{"formula": "α-cristobalite SiO2(101) with 4.9 single silanols per nm²", "case": "reaction O-SiH3* + H2O2 → O-SiH2(OH)* + H2O (oxidant's insertion; following O-H* + SiH3(NiPr2) → O-SiH3* + HNiPr2; the grafted Si is bonded to one O of the surface), 1.63 nm² cell", "xc": "HSE06-D3(BJ)//r2SCAN+rVV10", "remark": "not checked against measurements", "activation barrier (from an intermediate) [eV]": 1.51, "transition-state energy (relative to the separated reactants) [eV]": 0.46, "reverse barrier (from an intermediate) [eV]": 5.95}